{"formula": "F at the Σ7 (321)[-111] symmetric tilt grain boundary in fcc Rh", "case": "one solute atom per 0.81 nm²", "xc": "r2SCAN meta-GGA", "remark": "this method missed its lab check", "segregation energy from a substitutional site in bulk Rh (negative if bound) (most stable site) [eV]": -1.40}